Calculated properties

## amorphous HfO₂ with a surface OH density of 6.7 nm⁻², Cl atom (in ClF, which has no bond to the surface; bonded to F) of reacted ClF3 (split into ClF (with no bond to the surface) and 2 × F (on Hf)), θ = 0.84 nm⁻²
r2SCAN ΔSCF on r2SCAN+rVV10 geometries results
remark: not checked against measurements; one small patch, and a learned potential made the glass; other products may be lower; less sure, as electrons probably drifted into a level that the hole pulls down
ΔE_B(Cl 2p3/2) relative to Cl bound to 3 F in ClF₃(g): -7.55 eV
Cl 2p3/2 final-state shift (screening part only) vs. Cl bonded to 3 F in ClF₃(g): -1.87 eV

## gas-phase reaction MoO2Cl2 + H2O → MoO2Cl(OH) + HCl
CCSD(T)//PBE0-D3(BJ) results
remark: not checked against measurements; the barrier from the reactants' complex may be much higher
single-step enthalpy barrier at 298 K from separated reactants: 50.1 kJ mol⁻¹

## SiBrI₂* dissociation to SiI₂* + Br* over Si-terminated TiSi(210) (lattice constants b < c < a)
r2SCAN+rVV10//rev-vdW-DF2 results
remark: not checked against measurements; a bond is so stretched that an adsorbate may be little more than its pieces
reaction energy at infinite separation of the adsorbed species: -0.22 eV

## silanol-terminated SiO₂ (α-cristobalite, (101) face) with 4.9 single ≡Si–OH sites per nm², I atom (in H2HfI2N; bonded to Hf; one of 2 alike) of the adsorbed product of the step O-HfI3* + NH3 → O-HfI2(NH2)* + HI (earlier: HfI4 binds at O-H and loses I as HI), θ = 0.61 nm⁻²
HSE06 ΔSCF on r2SCAN+rVV10 geometries results
remark: not checked against measurements; the product may have lower forms
I 3d5/2 BE shift (reference: I attached to Hf in HfI₄ vapor): -1.01 eV

## one Cr adatom on free-standing graphene with an isolated C vacancy at a biaxial tensile strain of 6%, adsorption geometry, 71-atom sheet under periodic boundary conditions
r2SCAN+rVV10 results
work function on the adatom side of the sheet: 4.43 eV

## the reaction AlH3(N(CH3)3)* → AlH2(N(CH3)3)* + H* on Al-terminated θ-CuAl2(001)
harmonic transition-state theory on RPBE//rev-vdW-DF2 results
log10 of the rate constant of the forward reaction in s⁻¹ at 200 °C: 6.9
log10 of the rate constant of the forward reaction in s⁻¹ at 300 °C: 8.0
log10 of the rate constant of the forward reaction in s⁻¹ at 400 °C: 8.9
log10 of the reverse reaction rate per site in s⁻¹ at unit coverages and 300 °C: 9.3
log10 of the reaction probability per gas-surface collision at 300 °C: -1.2

## a-InGaZnO₄, O atom (bonded to 2 Ga and 1 Zn; 2.78 Å from the defect) at an O vacancy holding two H (charge +2; as one H on metal and a hydroxyl; the missing O was bonded to 2 Ga and 1 Zn; nearest metals Ga at 1.8 Å, Ga at 1.9 Å, Zn at 2.5 Å, Zn at 3.9 Å and Ga at 3.9 Å)
LAK on r2SCAN geometries results
remark: such values missed their lab check; a learned potential made the glass
nuclear quadrupole coupling constant C_Q of ¹⁷O: 4.44 MHz

## (110) facet of RhAl, Al/Rh-terminated, with adsorbed CH₃C, 1.01 nm² surface supercell
rev-vdW-DF2 results
φ (coverage 4.9 nm⁻²): 4.13 eV
average net Bader charge on each adsorbate at 4.9 nm^-2: -0.91 e
φ (coverage 5.9 nm⁻²): 3.72 eV
average net Bader charge on each adsorbate at 5.9 nm^-2: -0.76 e
φ (coverage 6.9 nm⁻²): 3.68 eV
average net Bader charge on each adsorbate at 6.9 nm^-2: -0.82 e

## wurtzite GaN alloyed with Ca and Zr at 4.17% and 4.17% of the cation sites, respectively, no applied stress, one SQS realization with cell contents Ga₄₄Ca₂Zr₂N₄₈
HSE results
remark: this method missed its lab check
calculated electronic band gap (counting any defect levels): 3.14 eV

## β-silicon carbide, vanadium replacing C, atoms exchanged with reservoirs of the pure elements
HSE results
remark: a hybrid suits this metal reservoir poorly; not checked against measurements
midgap formation energy: 5.58 eV
most stable charge state with the Fermi level at midgap: 2 e
formation energy in the +3 charge state with the Fermi level at the valence band maximum: 2.69 eV
formation energy in the +2 charge state with the Fermi level at the valence band maximum: 3.35 eV
formation energy in the +1 charge state with the Fermi level at the valence band maximum: 4.60 eV
formation energy in the 0 charge state with the Fermi level at the valence band maximum: 6.40 eV

## vapor-phase abstraction reaction of IrCl(CO)₃ with hydrogen atoms producing Ir(CO)₃ and HCl
ωB97X-D3(BJ) results
entropy of activation at 298 K and 1 bar (doublet pathway, from separated reactants): -92.4 J/(mol K)
zero-point energy correction to the activation enthalpy from separated reactants (doublet pathway): 8.9 kJ mol⁻¹

## β-silicon nitride, Ge replacing Si
r²SCAN results
QTAIM charge of the Ge atom with the defect in the 0 charge state: 2.22 e
QTAIM charge of the Ge atom with the defect in the -2 charge state: 1.12 e

## monomeric trimethylaluminum on bare W(110), molecularly adsorbed at 0.88 per nm²
r2SCAN+rVV10 results
remark: this method missed its lab check; at best metastable, as a reacted form is lower in r2SCAN+rVV10
E_ads (vs. ½ Al2Me6): -1.69 eV

## amorphous In-Ga oxide (In:Ga = 2:1), Ga atom (bonded to 5 O; to 4 O without the defect; 3.87 Å from the defect) at interstitial H (charge -1; as H on metal; nearest metals In at 1.8 Å, In at 2.2 Å, Ga at 2.3 Å, In at 2.6 Å and Ga at 3.5 Å)
HSE06 on r2SCAN geometries results
remark: such values missed their lab check; a learned potential made the glass; usually not the lowest form at this charge
C_Q (e²qQ/h) of ⁷¹Ga: 28.1 MHz

## uncovered (100) face of copper, surface Cu atom (bonded to 8 Cu, and to O of the adsorbate; 0.1 Å above the adsorbate-free surface's top heavy atom; one of 4 alike) beside reacted O3 (split into O (on Cu) and O2 (on Cu)), θ = 0.99 nm⁻²
r2SCAN+rVV10 results
remark: other products may be lower
minimum Cu–Cu bond length: 2.45 angstrom
max. Cu-Cu bond distance: 2.62 angstrom
r(Cu_surf–O_ads): 1.91 angstrom

## otherwise unpassivated Si(001)-(2×1), reaction CH3* + H* → CH4(g) (recombinative desorption) at neighbouring atoms of two dimers in one row (Ge-CH3 and Ge-H), surface cell area 2.36 nm²
HSE06-D3(BJ)//r2SCAN+rVV10 results
remark: not checked against measurements; the reference surface relaxed to a lower form
reaction energy to the separated products: 0.81 eV
reaction energy with products still adsorbed: 0.58 eV
E_des (product): 0.23 eV

## the reaction Ru(acac)2* + O* → Ru(CH3C(O)CHC(CH2)O)(acac)* + OH* on Ru(10-11), acac: acetylacetonate
harmonic transition-state theory on r2SCAN+rVV10//rev-vdW-DF2 results
remark: the same calculation in rev-vdW-DF2 missed its lab check on barriers
log10 of the site-normalized forward rate constant in s⁻¹ at unit coverages, 200 °C: 1.8
log10 of the site-normalized forward rate constant in s⁻¹ at unit coverages, 300 °C: 3.6
log10 of the site-normalized forward rate constant in s⁻¹ at unit coverages, 400 °C: 4.9
log10 of the reverse reaction rate per site in s⁻¹ at unit coverages and 300 °C: 1.5

## single Cu adatom on Mo(110) with 0.25 ML Zn substituted into the top layer
RPBE results
remark: not checked against measurements; the added element's arrangement is assumed
ΔE_hop, easy direction: 0.409 eV
E_a (exchange mechanism, adatom with surface atom): 0.777 eV

## amorphous multicomponent oxide with In, Ga and Zn cations in a mole ratio of 1:3:6, Ga atom (neighbours O at 1.83, 1.88 and 1.88 Å; H at 1.59 Å; nearest metal Zn at 3.05 Å; 1.59 Å from the defect) at an O vacancy holding one H (charge +1; as H on metal; the missing O was bonded to 2 Ga and 2 Zn; nearest metals Ga at 1.8 Å, Ga at 2.3 Å, Zn at 2.3 Å, Zn at 2.5 Å and Zn at 3.2 Å)
HSE06 ΔSCF on r2SCAN geometries results
remark: not checked against measurements; a learned potential made the glass; without the cell's charged background, about 0.2 eV higher per unit of positive charge
Ga 2p chemical shift in binding energy, referenced to the average of all Ga sites in the defect-free film: -0.03 eV

## zinc-blende gallium(III) arsenide, vacancy–H complex (v_As–Hᵢ), charge -1, spin 1/2, about C1 symmetry, nucleus: Ga with 3 As at 2.49 to 2.67 Å, 1 Ga at 2.73 Å and 1 H at 2.77 Å, 3.62 Å from the atom with the most spin
HSE results
remark: this charge is never the stable one
net spin within the atom's Voronoi cell: 0.041 electrons
s contribution to the site's PAW-sphere spin magnetisation: 0.018 electrons
spin-up minus spin-down p occupation in the atom's PAW sphere: 0.009 electrons
integrated d spin density inside the atomic PAW sphere: 0.005 electrons

## free pair of neutral manganese and gold atoms, lowest-energy state found, zero impact parameter, as a function of c.m. collision energy
scalar-relativistic r2SCAN results
remark: not checked against measurements
closest-approach distance at 1000 eV: 0.649 angstrom
closest-approach distance at 3000 eV: 0.4699 angstrom

## gas-phase dissociative electron attachment e⁻ + Ta(OMe)5 → Ta(OMe)4 + OCH3⁻
r2SCAN-D4//ωB97X-D3(BJ) results
remark: not checked against measurements
thermochemical threshold at 0 K: 2.89 eV

## OH-terminated amorphous Al₂O₃ (7.2 OH nm⁻²), MoCl5 adsorbed on a full inhibitor layer of butylsilane (bound by SiH3(nBu) + H* → SiC4H11* + H2; 2.7 per nm²), less one molecule per cell,, 1.11 nm² surface unit cell
transition-state theory on r2SCAN+rVV10 results
remark: not checked against measurements; one patch of a glass that a learned potential made; the slab has a lower form; with estimated vibrations
Arrhenius activation energy of molecular desorption at 400 °C: 1.21 eV
lg(A/s⁻¹) for desorption of the undissociated molecule, T = 400 °C: 18.2
log10 of the rate coefficient for molecular desorption in s⁻¹ at 250 °C: 6.5
log10 of the rate coefficient for molecular desorption in s⁻¹ at 400 °C: 9.1
log10 of the rate coefficient for molecular desorption in s⁻¹ at 550 °C: 10.8

## H₂O adsorbed on fluorinated rutile TiO₂(110) with 5.2 terminal and 5.2 bridging F per nm², molecularly adsorbed at 0.87 per nm²
RPA@PBEsol//r2SCAN+rVV10 results
remark: not checked against measurements; depends on the slab's thickness; the surface is metastable, as it has a lower form
adsorption energy (negative if bound): -0.36 eV